First-principles data

| crystal | space group | system | functional | remark | net spin moment [Bohr magnetons per atom] |
|---|---|---|---|---|---|
| ZrMn2O6 | P-31m | - | AM05+U+SOC | not the ground state | 0.67 |
| rhombohedral ScV3O6 | R3 | - | HSE | - | 0.60 |
| tetragonal Ir2CoGa | P4/mmm | - | OFR2 | not the ground state | 0.37 |
| tetragonal CoNi2 | I4/mmm | - | optB88-vdW | - | 0.97 |
| D019 Ni3In | - | under uniaxial strain of -1.6% in the [1-100] direction | HISS | doubtful: the cell isn't fully relaxed | 0.70 |
| orthorhombic PtNi2 | Cmcm | - | r2SCAN-L | - | 0.61 |
| Mn2FeAl | F-43m | - | MS-B86bl | - | 1.66 |
| tetragonal LaPdMnGe2 | I-4m2 | at p = 20 GPa | HSE | - | 0.85 |
| cubic Ba2RuTlO6 | Fm-3m | - | v2-sregTM | not the ground state | 0.30 |
| wolframite-type NiMoO4 | P2/c | -1% isotropic strain within the (001) plane | r²SCAN | not the ground state | 0.33 |
| tetragonal GdSeF | P4/nmm | in the unit cell of GdSF | B3LYP | - | 2.33 |
| tetragonal TiTa2Mn3 | P4/mmm | - | optB88-vdW | - | 0.00 |
| VCo3Al2 | P4/mmm | -2.4% uniaxial strain along [001] | LDA (VWN) | - | 0.26 |
| tetragonal Y3Co2Ga | P4/mmm | -0.75% isotropic strain within the (001) plane | r2SCAN+rVV10 | doubtful | 0.24 |
| tetragonal ordered Co4Si0.5Ge0.5 | P4/m | - | GGA-PBEsol | - | 0.89 |
| orthorhombic Mn2OsSi | Pmmm | -1.2% isotropic strain within the (100) plane | LDA | - | 0.53 |